Ga vacancy decorated with 2 H atoms near the Al<sub>2</sub>O<sub>3</sub>/GaN(0001) interface, 3.4 Å from the Al<sub>2</sub>O<sub>3</sub>/Ga-face GaN(0001) interface (interface 1), on the GaN side | r2SCAN (remark: one site in one model; a metastable level in HSE06; the same calculation in HSE06 missed its lab check) | Fermi level position above the GaN VBM where the stable charge state changes between 0 and -1: 0.60 eV